Calculated properties

Crystal	Space group	System	Method	Density of states within about 0.4 eV of the Fermi level [states/eV per atom]
Ta<sub>2</sub>NbV<sub>2</sub>N<sub>5</sub>	P3m1	neutral Nb antisite on the Ta site (site 2 of 2), calculated in a cell of 40 atoms	BEEF-vdW	0.162
Hf<sub>2</sub>Ta<sub>2</sub>S<sub>5</sub>Se<sub>3</sub>	P3m1	-	rVV10	0.366
WMo<sub>2</sub>VSe<sub>8</sub>	Pmm2	neutral W antisite on the Se site (next to 2 Mo and 1 V), calculated in a cell of 24 atoms	r²SCAN-L	0.083
Nb<sub>4</sub>GeSe<sub>8</sub>	P-1	neutral Se vacancy defect (site 1 of 4), calculated in a cell of 26 atoms	r²SCAN+rVV10	0.360